{"formula": "Ga6TeSe3S2", "case": "sheet", "xc": "PET-OMat-S+D3(BJ) (machine-learned potential)", "mean in-plane Young's modulus of the sheet [N/m]": 67.30}
{"formula": "silicon", "case": "free-standing 2D crystal", "xc": "DFT (r2SCAN)", "mean in-plane Young's modulus of the sheet [N/m]": 77.08}
{"formula": "WSSe", "case": "sheet", "xc": "DFT-LDA", "mean in-plane Young's modulus of the sheet [N/m]": 142.3}
{"formula": "antimony telluride", "case": "free-standing 2D crystal", "xc": "DFT-LDA", "mean in-plane Young's modulus of the sheet [N/m]": 63.32}
{"formula": "CdZnCl4", "case": "sheet", "xc": "PET-OMat-S (machine-learned potential)", "mean in-plane Young's modulus of the sheet [N/m]": 26.34}
{"formula": "PbCl2", "case": "sheet", "xc": "PET-OMat-S (machine-learned potential)", "mean in-plane Young's modulus of the sheet [N/m]": 15.90}
{"formula": "BiCl3", "case": "sheet", "xc": "MACE-MPA-0 (machine-learned potential)", "mean in-plane Young's modulus of the sheet [N/m]": 8.10}
{"formula": "molybdenum ditelluride", "case": "free-standing 2D crystal", "xc": "DFT (PBE)", "mean in-plane Young's modulus of the sheet [N/m]": 76.67}
{"formula": "Sn2SSe", "case": "sheet", "xc": "DFT (PBE)", "mean in-plane Young's modulus of the sheet [N/m]": 26.28}
{"formula": "chromium(III) oxychloride", "case": "free-standing 2D crystal", "xc": "DFT (r2SCAN)", "mean in-plane Young's modulus of the sheet [N/m]": 144.7, "largest spin moment on one atom [μB]": 2.446}
{"formula": "GeSc2Se2Te2", "case": "free-standing 2D crystal", "xc": "rVV10", "mean in-plane Young's modulus of the sheet [N/m]": 84.62}
{"formula": "PbSb2Te4", "case": "sheet", "xc": "DFT (PBE)", "mean in-plane Young's modulus of the sheet [N/m]": 72.44}
{"formula": "WMoSe4", "case": "free-standing 2D crystal", "xc": "MACE-MPA-0 (machine-learned potential)", "mean in-plane Young's modulus of the sheet [N/m]": 119.0}
{"formula": "SnSTe", "case": "free-standing 2D crystal", "xc": "PET-OMat-S (machine-learned potential)", "mean in-plane Young's modulus of the sheet [N/m]": 17.09}
{"formula": "WMoTe4", "case": "free-standing 2D crystal", "xc": "DFT (r2SCAN)", "mean in-plane Young's modulus of the sheet [N/m]": 86.59}
{"formula": "platinum ditelluride", "case": "free-standing 2D crystal", "xc": "DFT (PBEsol)", "mean in-plane Young's modulus of the sheet [N/m]": 62.62}
{"formula": "InGaSe2", "case": "sheet", "xc": "PET-OMat-S (machine-learned potential)", "mean in-plane Young's modulus of the sheet [N/m]": 47.83}
{"formula": "MnPTe3", "case": "free-standing 2D crystal", "xc": "PET-OMat-S (machine-learned potential)", "mean in-plane Young's modulus of the sheet [N/m]": 34.95}
{"formula": "WS2", "case": "sheet", "xc": "Stillinger-Weber (force field)", "mean in-plane Young's modulus of the sheet [N/m]": 123.1}
{"formula": "zinc chloride", "case": "free-standing 2D crystal", "xc": "DFT-LDA", "mean in-plane Young's modulus of the sheet [N/m]": 43.50}
{"formula": "Zr4N4Cl3Br", "case": "free-standing 2D crystal", "xc": "PET-MAD-S 1.6 (machine-learned potential)", "mean in-plane Young's modulus of the sheet [N/m]": 134.0}
{"formula": "platinum diselenide", "case": "free-standing 2D crystal", "xc": "GFN1-xTB (tight binding)", "mean in-plane Young's modulus of the sheet [N/m]": 46.36}
{"formula": "SnBiSbS4", "case": "sheet", "xc": "PET-OMAD-S (machine-learned potential)", "mean in-plane Young's modulus of the sheet [N/m]": 60.43}
{"formula": "Pb2SSe", "case": "free-standing 2D crystal", "xc": "r2SCAN+rVV10", "mean in-plane Young's modulus of the sheet [N/m]": 39.58}